We ran N12 on CuMnGaSeS2 (#1) (remark: not the ground state; doubtful: it includes the strain energy of another functional's geometry) and found that its energy relative to the composition-weighted average of CuMnGaS3 and CuMnGaSe3 in their Cm forms is 1.491 meV per atom.